Computed values

Re [P63/mmc], nitrogen interstitial (N_i), NH3 and H2 partial pressures of 1 bar each, compound formation neglected
functional: PBEsol on rescaled r2SCAN geometries
remark: the same calculation in r2SCAN missed its lab check on heats of solution
base-10 logarithm of the solid solubility of nitrogen at 100 °C in atoms per matrix atom: -11.1
base-10 logarithm of the solid solubility of nitrogen at 400 °C in atoms per matrix atom: -5.7
base-10 logarithm of the solid solubility of nitrogen at 800 °C in atoms per matrix atom: -2.9

TaSi2 [P6222], nitrogen interstitial (N_i), NH3 and H2 partial pressures of 1 bar each, compound formation neglected
functional: r2SCAN+rVV10 on rescaled r2SCAN geometries
remark: not checked against measurements
base-10 logarithm of the solid solubility of nitrogen at 100 °C in atoms per matrix atom: -30.9
base-10 logarithm of the solid solubility of nitrogen at 400 °C in atoms per matrix atom: -16.7
base-10 logarithm of the solid solubility of nitrogen at 800 °C in atoms per matrix atom: -9.9

Mo2C [Pbcn], nitrogen interstitial (N_i), N pushes one C aside and takes its lattice position, NH3/H2 atmosphere at 1 bar of each gas, barring compound formation
functional: RPBE on rescaled r2SCAN geometries
remark: not checked against measurements; the lowest interstitial has a host atom off its site, which may take a high barrier to reach; in the undisturbed crystal it would dissolve less, bind to vacancies more strongly and perhaps move faster
base-10 logarithm of the solid solubility of nitrogen at 100 °C in atoms per matrix atom: -20.6
base-10 logarithm of the solid solubility of nitrogen at 400 °C in atoms per matrix atom: -10.9
base-10 logarithm of the solid solubility of nitrogen at 800 °C in atoms per matrix atom: -6.2